Simulation summary

a parallel WS2 bilayer whose stacking order changes from AbA BcB to AbA CaC as one layer slides over the other (P⊥ = 2 GPa, sites bottom → top, anions uppercase) was studied in r2SCAN+rVV10 (remark: not checked against measurements), where its lattice constant (fixed at the lone layer's) equals 3.173 Å, its change in the electrostatic potential step (vacuum above minus below) equals 163.7 mV, its switchable 2D polarization (half the magnitude of the change in the vertical dipole per area) equals 0.725 pC/m, its sliding barrier equals 24.55 meV per unit cell, its sliding barrier per area equals 2.815 meV/Å² and its peak interlayer shear stress equals 772 MPa.
Within DFT-LDA, a 2 QL α-In2Se3 film (octahedral sides in, tetrahedral sides out) sheared from AbBcA BaCcB to AbBcA CbAaC stacking order (ε_biaxial = +4%, registry given bottom first, anions in caps) (remark: not checked against measurements) is found to have a lattice constant (fixed at the lone layer's with this strain) of 4.141 Å, a 2D elastic constant C11 of one layer of 54.8 N/m and a 2D elastic constant C12 of one layer of 19.8 N/m.